Computed values

CsCu2I3 (space group Cmcm) was studied in r2SCAN+rVV10, where its crystal density equals 5.19 g/cm³, its signed distance to the hull of all other phases (positive above) equals 10 meV per atom and its atomisation energy per atom equals 2.96 eV per atom. Experiment gives it a density of 5.01 g/cm³ (single crystal). K2NiF4-type HfO4Sr2 (start: r²SCAN) was studied in GW (G0W0 from r2SCAN), where its calculated band gap E_g equals 5.92 eV. Cs2F6LiSc (space group No. 225) was studied in DD-r2SCANH with spin-orbit coupling, where its calculated band gap E_g equals 12.26 eV. Within r2SCAN+U, RbCrF4 (space group C2/c) is found to have a total magnetic moment per atom of 0.00 Bohr magnetons per atom. Within r2SCAN+rVV10, CaOs3P3 (space group No. 69) is found to have a crystal density of 10.03 g/cm³, a signed distance to the hull of all other phases (positive above) of 104 meV per atom, an atomisation energy per atom of 6.07 eV per atom and a DOS at E_F of 0.43 per eV per atom. Within r2SCAN+rVV10, F2Gd3O4Rb (space group No. 147) is found to have an E_form of -3.64 eV per atom. YNiSb (space group F-43m) (compare: mixture) was studied in BEEF-vdW against the same mixture, where its formation energy from competing phases (BEEF-vdW) equals -120 meV per atom. O4SZn (space group No. 62) was studied in r2SCAN meta-GGA, where its calculated lowest direct bandgap equals 4.86 eV. Within r2SCAN meta-GGA, BaGeLi2 (space group No. 59) is found to have a total magnetic moment per atom of 0.00 Bohr magnetons per atom. BeH2O4Si (space group No. 4) was studied in r2SCAN+rVV10, where its V/N equals 9.2 Å³ per atom. BiInSe3 (space group R3m) was studied in vdW-DF3-opt2, where its total magnetic moment per atom equals 0.00 Bohr magnetons per atom. Within HSE06 hybrid DFT, HfO7STe (space group No. 143) is found to have a calculated band gap E_g of 6.26 eV. Within r2SCAN+D4, CNCl (space group P-3m1) is found to have a calculated lowest direct bandgap of 6.62 eV. La3Ga4Cl (space group I4/mcm) was studied in DFT (PBE), where its calculated band gap E_g equals 0.00 eV. alpha-NaFeO2-type BiKSe2 was studied in r2SCAN+rVV10, where its energy released on O2 uptake equals 3.21 eV per molecule and its first-step gravimetric O2 capacity equals 9.9 %. Within r2SCAN+rVV10, Au2ReCl6 (space group C2/m) is found to have a maximum magnetic moment on an individual atom of 1.68 μB, a saturation magnetisation μ_0M_s of 0.00 T and an energy gain of the FM state over the most stable alternative spin configuration of -15 meV per magnetic atom. CsTlV2F6 (space group P-6m2) was studied in r2SCAN+U, where its V/N equals 17.4 Å³ per atom. NaPS3 (space group No. 9) was studied in HSE06 hybrid DFT, where its calculated band gap E_g equals 3.66 eV. BKO2 (space group No. 155) was studied in HSE06 hybrid DFT, where its total magnetic moment per atom equals 0.00 Bohr magnetons per atom. Cl6GaInSn (space group No. 33) was studied in HSEsol, where its calculated band gap E_g equals 4.17 eV. Within r2SCAN+U+rVV10, Cl6NiRbW (space group No. 26) is found to have a calculated lowest direct bandgap of 2.93 eV. Within r2SCAN+U, MnNiO7P2 (space group No. 5) is found to have an E_form of -2.28 eV per atom. Within HSE06 hybrid DFT, Ga11Ge7Hg7P25 (space group No. 1) is found to have a calculated lowest direct bandgap of 1.55 eV. Within r2SCAN meta-GGA, CuRbSe2 (space group No. 63) is found to have a V/N of 36.1 Å³ per atom.